GGA-PBEsol run on pristine Ge(001)(2×1), band of the Ge-P stretch of PH2 bonded to Ge (one mode per cell) at the reacting site after the step PH3(g) → PH2* + H* (at the two atoms of one dimer (bare Ge and bare Ge)), 2.6 nm² per periodic cell (remark: the product may have lower forms) finished: harmonic wavenumber = 333 cm-1
rev-vdW-DF2 run on silicon (100)-(2×1) surface with one NH2 group and one hydrogen atom per dimer and the groups lined up on one side of the row, band of the symmetric C-H stretch of CH3 bonded to C (3 modes per cell) at the reacting site after the step N-H* + Hf(NEtMe)4 → N-Hf(NEtMe)3* + HNEtMe, 1.2 nm² per periodic cell (remark: the product may have lower forms) finished: harmonic wavenumber (intensity-weighted mean) = 2923 cm-1
rev-vdW-DF2 run on α-cristobalite SiO2(101) surface with 4.9 single silanol groups per nm², band of the Si-O stretch of OH bonded to Si and Y (one mode per cell) at the reacting site after the step Y-O-H* + HfCl4 → Y-O-HfCl3* + HCl (earlier: YCp3 binds at O-H and loses Cp as CpH, then H2O replaces the grafted group's Cp with OH, releasing CpH (twice)), 1.6 nm² per periodic cell (remark: such values missed their lab check in r2SCAN+rVV10; one OH had gained or lost an atom beforehand, which the equation doesn't show; the product may have lower forms) finished: harmonic wavenumber = 866 cm-1
rev-vdW-DF2 run on β-Si3N4(0001) with 6.0 NH2/nm² and 6.0 NH/nm², band of the symmetric C-H stretch of CH2 bonded to two C (mixed with the C-H stretch of CH2 bonded to two C; one mode per cell) at the reacting site after the step Ru(chd)(CO)3 → Ru(chd)(CO)2* + CO (chd = 1,3-cyclohexadiene), 1.5 nm² per periodic cell (remark: such values missed their lab check in r2SCAN+rVV10; the product may have lower forms) finished: harmonic wavenumber = 2886 cm-1
GGA-PBEsol run on Ru(0001), with a quarter layer of O in hcp hollows (2×2), band of the C-C stretch of CH bonded to two C and Pt (mixed with the bend of CH bonded to two C and Pt; the 2nd highest in wavenumber of 3 such; 2 modes per cell) at the reacting site after the step Pt(MeCp)Me3 → Pt(MeCp)Me2* + Me*, 1.0 nm² cell (remark: such values missed their lab check in r2SCAN+rVV10; the product may have lower forms) finished: harmonic wavenumber (intensity-weighted mean) = 1334 cm-1
r²SCAN run on wurtzite GaN, complex of a cadmium substitutional on gallium and a silicon substitutional on gallium (Cd_Ga–Si_Ga), charge 0, C1 symmetry, local vibrational mode: the 5th highest of 10 found about its light atoms, mostly of atoms other than the defect's Si, in a phonon gap (remark: its lab check passed, but had no case like this; the defect has a further local mode, which wasn't calculated) finished: harmonic wavenumber = 523 cm-1
r2SCAN+rVV10 run on clean monoclinic HfO2(-111) surface, band of the Si-N stretch of N bonded to two C, Hf and Si (mixed with the symmetric Si-C stretch of CH3 bonded to Si; symmetric N-C stretch of CH3 bonded to N; one mode per cell) at the reacting site after the step SiMe2(NMe2)2 → SiMe2(NMe2)* + NMe2*, 1.3 nm² per periodic cell (remark: such values missed their lab check in r2SCAN+rVV10; the product may have lower forms) finished: harmonic wavenumber = 603 cm-1, harmonic wavenumber with D in place of H = 540 cm-1
r²SCAN run on wurtzite AlN, complex of a nitrogen interstitial and a nitrogen interstitial (N_i–N_i), charge -2, Cs symmetry, local vibrational mode: the 2nd highest of 2, an asymmetric N-N-Al stretch finished: harmonic wavenumber = 1034 cm-1, harmonic wavenumber (¹⁵N in place of ¹⁴N at both of the defect's N) = 1017 cm-1, harmonic wavenumber (¹⁵N in place of ¹⁴N at an N 1.54 Å from the defect's N) = 1021 cm-1
GGA-PBEsol run on clean (110) surface of molybdenum, band of the in-plane vibration of H bonded to three Mo (mixed with the up-and-down vibration of H bonded to three Mo; 2 modes per cell) at the reacting site after the step BH3 → BH2* + H*, 1.1 nm² per periodic cell (remark: such values missed their lab check in r2SCAN+rVV10; the product may have lower forms) finished: harmonic wavenumber (intensity-weighted mean) = 819 cm-1
r²SCAN run on α-quartz GeO2, complex of a hafnium substitutional on germanium and a phosphorus substitutional on germanium (Hf_Ge–P_Ge), charge +1, C1 symmetry, local vibrational mode: the highest of 9, mainly a stretch of O-P (remark: its lab check passed, but had no case like this) finished: harmonic wavenumber = 1124 cm-1, harmonic wavenumber (¹⁸O in place of ¹⁶O at an O 1.52 Å from the defect's P) = 1106 cm-1
RPBE at r2SCAN's lattice run on 4H-SiC (P63mc), As on Si's site next to interstitial N, 4H polytype, charge +1, C1 symmetry, local vibrational mode: the highest of 4, mainly a stretch of C-N finished: harmonic wavenumber = 1377 cm-1
r2SCAN+rVV10 run on hydroxylated MgO(111), bridging OH density 13.1/nm², band of the symmetric Hf-N stretch of N bonded to two C and Hf (one mode per cell) at the reacting site after the step O-H* + Hf(NMe2)4 → O-Hf(NMe2)3* + HNMe2, 0.9 nm² per periodic cell (remark: such values missed their lab check in r2SCAN+rVV10; the product may have lower forms; less sure, as it couples to atoms that were held) finished: harmonic wavenumber = 515 cm-1
GGA-PBEsol run on hydroxylated α-Al2O3(0001) surface with 15.3 bridging OH groups per nm², band of the O-H stretch of hydrogen-bonded OH bonded to two Al (the lower in wavenumber of 2 such; one mode per cell) at the reacting site after the step O-H* + MoOCl4 → O-MoOCl3* + HCl, 1.4 nm² per periodic cell (remark: such values missed their lab check in r2SCAN+rVV10; the product may have lower forms) finished: harmonic wavenumber = 3379 cm-1
r²SCAN run on zinc telluride ZnTe (F-43m, No. 216), complex of a vacancy on the tellurium sublattice and an interstitial hydrogen atom (V_Te–H_i), charge +1, C2v symmetry, local vibrational mode: the 4th highest of 4 found about its light atoms, mostly of atoms other than the defect's H, in a phonon gap (remark: its lab check passed, but had no case like this) finished: harmonic wavenumber = 155 cm-1
rev-vdW-DF2 run on clean (100) surface of copper, band of the symmetric C-H stretch of CH3 bonded to Si (3 modes per cell) at the reacting site after the step SiMe3(NMe2) → SiMe3* + NMe2*, 1.0 nm² per periodic cell (remark: such values missed their lab check in r2SCAN+rVV10; the product may have lower forms) finished: harmonic wavenumber (intensity-weighted mean) = 2899 cm-1
r²SCAN run on C-type Y2O3, complex of a nitrogen substitutional on oxygen and a silicon substitutional on yttrium (N_O–Si_Y), charge +2, C1 symmetry, local vibrational mode: the 3rd highest of 5, mainly a stretch of O-Si (remark: its lab check passed, but had no case like this) finished: harmonic wavenumber = 796 cm-1, harmonic wavenumber (³⁰Si in place of ²⁸Si at the defect's Si) = 788 cm-1, harmonic wavenumber (¹⁸O in place of ¹⁶O at an O 1.68 Å from the defect's Si) = 774 cm-1
rev-vdW-DF2 run on OH-terminated amorphous InGaZnO4 (6.9 OH nm⁻²), band of the bend of OH bonded to Ga and In (the 4th highest in wavenumber of 4 such; one mode per cell) at the reacting site before the step O-H* + MoO2Cl2 → O-MoO2Cl* + HCl, 1.2 nm² per periodic cell (remark: such values missed their lab check in r2SCAN+rVV10; one small patch, and a learned potential made the glass; less sure, as it couples to atoms that were held) finished: harmonic wavenumber = 393 cm-1